Ga4TeSe3 (P3m1)
functional: PBE+D3(BJ)
lattice constant a: 3.860 angstrom
unit-cell edge length c: 16.03 angstrom

NiPt2, (0001)-oriented film, thickness ≈ 13 Å, indexed as {111} in the underlying cubic cell, Pd substituted for the outermost Pt
functional: DFT (PBEsol)
N(E) within ~0.2 eV of EF: 1.603 states/eV per atom
spin polarization near the Fermi level: -60.95 %
maximum local spin moment: 0.916 μB

Rh3MoZr2 (#166), Zr-site Hf (HfZr), -1.5% biaxial strain in the (0001) plane (cubic {111}), 1 in 8 substituted
functional: DFT (PBE)
N(E) within ~0.4 eV of EF: 0.907 states/eV per atom

ruthenium metal(10-10) surface, d_slab = 9.3 Å
functional: DFT (PBE)
N(E) within ~0.2 eV of EF: 1.325 states/eV per atom

IGZO(11-20) surface (#160), d_slab = 6.6 Å
functional: DFT-LDA
remark: doubtful: it includes the strain energy of another functional's geometry
surface energy: 1.41 J m⁻²

WNbCN (#25), neutral C antisite on the N site (CN), pure-element reservoirs, 32-atom supercell
functional: DFT (r2SCAN)
defect formation energy: 1.25 eV

GaInSeTe (#8), atomically thin sheet, 3-layer slab
functional: r²SCAN+D3(BJ)
remark: doubtful
ionisation energy: 5.40 eV

Ga2In3P4As(11-20) surface (#160), d_slab = 6.2 Å
functional: DFT (PBE)
average nearest-neighbor distance ⟨dNN⟩: 2.460 angstrom
slab thickness between the outermost nuclei: 4.926 angstrom
minimum distance between any two atoms: 2.345 angstrom

zinc-blende niobium mononitride(110) surface (#216), d_slab = 13.5 Å
functional: DFT (PBE)
average nearest-neighbor distance ⟨dNN⟩: 2.013 angstrom
slab thickness between the outermost nuclei: 12.01 angstrom
minimum distance between any two atoms: 1.942 angstrom

NbV2BC2 (#156)
functional: WC
calculated band-gap energy: 0.00 eV

zinc aluminate spinel
functional: DFT (r2SCAN)
calculated band-gap energy: 4.74 eV

arsenic(III) sulfide (#2)
functional: DFT (r2SCAN)
remark: doubtful: it includes the strain energy of another functional's geometry
ΔHf: -0.18 eV atom⁻¹
experiment: As2S3 (amorphous): formation enthalpy = -66.9 kJ/mol (298.15 K)

Zn5CdS6 (#156)
functional: HSE06@PBE
calculated maximum bandgap in the neighbourhood of the Fermi energy: 2.728 eV
calculated ε(lowest unoccupied) − ε(highest occupied): 2.728 eV

MnNa2N2(11-20) surface (#164), d_slab = 4.5 Å
functional: DFT (PBEsol)
total magnetic moment per atom: 0.18 Bohr magnetons per atom

hcp rhodium metal(11-20) surface (#194), d_slab = 9.5 Å
functional: rev-vdW-DF2
work function φ: 4.61 eV
experiment: Rh (phase not stated): work function = 4.8 eV (polycrystal, from Richardson plot, thermionic emission)

zirconium mononitride(10-10) surface (#194), d_slab = 11.0 Å
functional: DFT (PBE)
N(E) within ~0.2 eV of EF: 0.391 states/eV per atom

2H-molybdenum disulphide, neutral native S interstitial (S_{i}), biaxially strained by +0.75% in the (0001) plane, cell of 24 atoms
functional: non-SCC DFTB+LJ (tight binding)
calculated maximum bandgap in the neighbourhood of the Fermi energy: 0.892 eV
calculated ε(lowest unoccupied) − ε(highest occupied): 0.892 eV

Sn2CuAu(11-20) surface (#187), d_slab = 8.5 Å
functional: DFT (r2SCAN)
work function φ: 4.54 eV

BiAlNi2(100) surface (#31), d_slab = 3.9 Å
functional: DFT-LDA
surface energy: 1.29 J m⁻²

zinc tin arsenide (#160), As-site Se (SeAs) (next to 1 Sn and 3 Zn), x_Se = 12.5%
functional: DFT-LDA
remark: doubtful
N(E) within ~0.4 eV of EF: 0.174 states/eV per atom

TiHfS2Se2 (#6), atomically thin sheet, 1L
functional: PBE+D3(BJ)
electron affinity: 5.45 eV

ZnMgSc4O8 (#216)
functional: DFT (PBEsol)
K0: 158 GPa

MnCd3S4 (#121), Cd-site In (InCd) (site 2 of 2), 1 in every 12 substituted
functional: DFT (PBE)
lattice constant a: 5.860 angstrom
unit-cell edge length c: 11.62 angstrom
⟨d⟩ from the doped site to its 4 NNs: 2.617 angstrom
change in cell volume per atom: 0.714 %

InGaAs2 (Cm)
functional: DFT (r2SCAN)
highest Γ-point phonon frequency of the simulation cell: 248.1 cm-1